orthorhombic copper monotelluride / r2SCAN+D3(BJ) / density of states within about 0.4 eV of the Fermi energy: 0.376 states/eV per atom
Hf4TaNb3Re4 (space group P2/m) / SevenNet-0 (machine-learned potential) / bulk modulus: 192 GPa
ordered CdS0.4Se0.4Te0.2 (space group I-4m2, tetragonal), (100) facet, slab thickness = 8.6 Å / PBE / VBM depth below vacuum: 5.36 eV
monoclinic gallium oxide / PBE0@PBE / calculated widest band gap in the vicinity of the Fermi level: 4.845 eV / calculated highest occupied to lowest unoccupied eigenvalue gap: 4.845 eV; vs observed: band gap 4.9 eV (monoclinic)
ScGe2SbSe5 (space group P3m1) / PBE (remark: doubtful) / CBM effective mass: 0.58 m₀
Sb4S3Te3 (space group Cm) / LDA / calculated Eg: 0.00 eV
PdNiGeSi (space group Pmc21, orthorhombic) / PET-OMat-S (machine-learned potential) / minimum optical phonon frequency ω_min at the Γ point (imaginary modes negative): 96.57 cm⁻¹
Mn2CoNi (space group Pmmm) / LDA / V/N: 9.9 Å³/atom
rock-salt SiC (space group Fm-3m), (001) surface, 8.1 Å film / PBE / calculated Eg: 0.00 eV; vs observed: bulk SiC (hexagonal, P63mc): band gap 3.26 eV
NbWS2Se2 (space group P-6m2, hexagonal), bromine atom occupying a sulfur lattice site (Br(S)), site fraction 1/8 / rev-vdW-DF2 / ΔE_sub: 1.28 eV
ordered AlSb0.25P0.25As0.5 (space group Pm, monoclinic) / PBE0@PBE / calculated widest band gap in the vicinity of the Fermi level: 2.119 eV / calculated highest occupied to lowest unoccupied eigenvalue gap: 2.119 eV
Cu3CdAl8 (space group Cmmm), Au substituting for Cu (site 2 of 2), 1 in 6 / PBEsol / density of states within about 0.4 eV of the Fermi energy: 0.268 states/eV per atom
HfZr3C3N (space group R3m, rhombohedral), neutral carbon vacancy (V(C)) (site 2 of 3), 32-atom supercell, elemental reference states / PET-OMat-S (machine-learned potential) / formation enthalpy: 1.66 eV
Pt3NiAl6 (space group P3m1), Hg substituting for Al (site 1 of 6), 4.17% Hg / PBEsol / a-axis lattice constant: 4.178 Å / c: 10.24 Å / avg. dopant–NN distance (6 neighbors): 2.663 Å / change in average atomic volume: 1.106 %
KFe2As2 (space group I4/mmm), (101) surface, 3.6 Å film / r2SCAN (remark: doubtful: it includes the strain energy of another functional's geometry) / surface energy: 0.74 J m⁻²
Ta2NbC3 (space group P-3m1, trigonal) / PBEsol / density of states within about 0.2 eV of the Fermi energy: 0.313 states/eV per atom
SnCSi6 (space group R3m), (11-20) surface, 3.7 Å film / PBEsol / avg. NN distance rNN: 2.122 Å / vertical distance between the film's topmost and bottommost nuclei: 2.746 Å / minimum interatomic distance: 1.839 Å
PbO-type iron telluride, two-dimensional structure, 2-layer stack / rev-vdW-DF2 / magnetization M: 1.00 μB/atom
BaIn2Al2 (space group Imm2), (010) surface, 7.1 Å film / PBEsol / density of states within about 0.2 eV of the Fermi energy: 0.654 states/eV per atom
RuIr (space group P-6m2, hexagonal), (11-20) facet, slab thickness = 9.5 Å / LDA / vacuum work function: 5.08 eV
molybdenum disulfide, phosphorus atom occupying a sulfur lattice site (P(S)) in a sheet, site fraction 1/24 / r2SCAN / vacuum work function: 6.03 eV
NaCrSe2 (space group R-3m, rhombohedral), (11-20) facet, slab thickness = 5.7 Å / PBE / vacuum work function: 4.10 eV
Ga2Al3Sb4As (space group R3m), (11-20) surface, 4.3 Å film / PBEsol+D3(BJ) / conduction band minimum below the vacuum level: 3.58 eV
Pb5SeTe4 (space group I4/mmm), Sb substituting for Pb (next to 1 Se and 5 Te), 20% Sb / r2SCAN / a-axis lattice constant: 4.560 Å / c: 31.93 Å / avg. dopant–NN distance (6 neighbors): 3.167 Å / change in average atomic volume: -2.007 %
Nb2Si3C5 (space group R3m, rhombohedral) / MACE-MPA-0 (machine-learned potential) / bulk modulus: 174 GPa
KLaRu2O6 (space group Amm2, orthorhombic), tantalum atom occupying a ruthenium lattice site (Ta(Ru)), site fraction 1/6 / PBE / calculated highest occupied to lowest unoccupied eigenvalue gap: 0.000 eV
ZrTeSe, two-dimensional structure / HSE06 (remark: doubtful: the step to a band edge, which was taken from another method's bands, may not hold here) / vacuum work function: 5.08 eV
ordered In0.5Ga0.5P0.5Sb0.5 (space group Pmm2, orthorhombic), silicon atom occupying an antimony lattice site (Si(Sb)), site fraction 1/8 / PBE / a-axis lattice constant: 4.160 Å / b-axis length: 4.299 Å / c: 6.167 Å / avg. dopant–NN distance (4 neighbors): 2.516 Å / change in average atomic volume: -1.884 %
Sc3InGa2N6 (space group Cm, monoclinic), neutral indium-on-scandium antisite defect (In(Sc)) (site 2 of 3), 24-atom supercell, elemental reference states / PBE (remark: doubtful: it includes the strain energy of another functional's geometry) / formation enthalpy: 5.04 eV
zinc metastannate (space group C2/m, monoclinic), (001) facet, slab thickness = 11.6 Å / MACE-MPA-0 (machine-learned potential) / surface energy: 0.61 J m⁻²
spinel zinc indate (space group Fd-3m, cubic) / LDA / calculated Eg: 1.41 eV
Ta3TiC4 (space group P4/mmm, tetragonal) / PBEsol / density of states within about 0.4 eV of the Fermi energy: 0.302 states/eV per atom